Simulation summary

HCHO on Rh(111) in the presence of preadsorbed EtCp (1.9 ligands/nm²), 1.57 nm² of surface per periodic cell | r2SCAN+rVV10//rev-vdW-DF2 (remark: the same calculation in rev-vdW-DF2 missed its lab check on clean surfaces; the slab's lower magnetic state isn't used; the clean surface's cell may differ in width) | weakening of adsorption relative to the clean surface (positive if weaker) 0.13 eV
MoCp2Cl2 adsorbed on Mo(110) precovered with 11.4 Si per nm², 1.75 nm² of surface per periodic cell | RPBE//rev-vdW-DF2 (remark: the same calculation in rev-vdW-DF2 missed its lab check on clean surfaces; the surface itself rearranges; an adsorbed state may be short-lived; it may split as it lands; the clean surface was searched harder than the layer; it binds differently on the clean surface) | weakening of adsorption relative to the clean surface (positive if weaker) 1.07 eV
HCHO adsorbed on a (0001) ruthenium surface already carrying 2.5 acetylacetonate groups per square nanometer, 1.59 nm² cell, acac: acetylacetonate | r2SCAN+rVV10//rev-vdW-DF2 (remark: the same calculation in rev-vdW-DF2 missed its lab check on clean surfaces; the clean surface's cell may differ in width) | weakening of adsorption relative to the clean surface (positive if weaker) 0.10 eV
CH3CH2O on Ir(111) in the presence of preadsorbed EtCp (1.9 ligands/nm²), 1.61 nm² of surface per periodic cell | optB88-vdW//rev-vdW-DF2 (remark: the same calculation in rev-vdW-DF2 missed its lab check on clean surfaces; the clean surface's cell may differ in width) | weakening of adsorption relative to the clean surface (positive if weaker) -0.01 eV
RhF6 adsorbed on Si-terminated MnP-type RhSi(011) (axes b < a < c) precovered with 7.6 CH3 per nm², 1.58 nm² of surface per periodic cell | r2SCAN+rVV10//rev-vdW-DF2 (remark: the same calculation in rev-vdW-DF2 missed its lab check on clean surfaces; the layer rearranges into a higher form than its reference, and a lower one may exist; it may split as it lands; the search may have missed a lower arrangement of the layer) | weakening of adsorption relative to the clean surface (positive if weaker) 1.47 eV
SiH3 adsorbed on Ni/Si-terminated NiSi(111) precovered with 1.9 (EtCp) per nm², 1.54 nm² cell | rev-vdW-DF2 (remark: this method missed its lab check on clean surfaces; the clean surface's cell may differ in width) | weakening of adsorption relative to the clean surface (positive if weaker) 0.01 eV
TiI4 on the Al-terminated (110) surface of Al3Ti precovered with 6.4 I/nm², 1.4 nm² of surface per periodic cell | RPBE//rev-vdW-DF2 (remark: the same calculation in rev-vdW-DF2 missed its lab check on clean surfaces; the layer has a lower arrangement that the search missed; it binds differently on the clean surface) | weakening of adsorption relative to the clean surface (positive if weaker) 1.35 eV
SiH3SiH2SiH2/IrSi(011) (b < a < c setting, Si-terminated) with 7.6 Si/nm² preadsorbed, 1.57 nm² of surface per periodic cell | rev-vdW-DF2 (remark: this method missed its lab check on clean surfaces; an adsorbate has partly split; an adsorbed state may be short-lived) | weakening of adsorption relative to the clean surface (positive if weaker) 1.26 eV